First-principles data

amorphous Al0.5Si0.5O1.07N0.46 on a Ga2AsP substrate | r2SCAN (remark: a learned potential made the glass; this method failed its lab check) | insulator density: 2.552 g/cc | ion-clamped dielectric constant of the insulator: 2.743
WTe2/PtTeSe heterobilayer | r²SCAN+rVV10 with HSE06 band edges (remark: this method failed a lab check: barrier for holes) | hole barrier from PtTeSe into WTe2: -0.666 eV
cubic PtAl(110)/hexagonal CdSe(11-20) interface | r²SCAN+rVV10 (remark: this method failed a lab check: work of separation) | work of separation: 1.18 J/m2
interface between crystalline Mo3Zr and amorphous HfO2, with 7 interfacial O atoms per nm² | r²SCAN with HSE06 band edges (remark: a learned potential made the glass; doubtful) | φBp: 3.832 eV